DFT results

1. (010) InAl2P2As surface (Cm, No. 8), 10.0 Å slab: DFT-PBEsol theoretical E_gap 0.98 eV
2. (0001) MgMn2F6 surface (R-3, No. 148), 10.1 Å slab: PBEsol+U+SOC largest on-site spin moment 4.708 μ_B, largest orbital moment magnitude on any atom 0.002 μ_B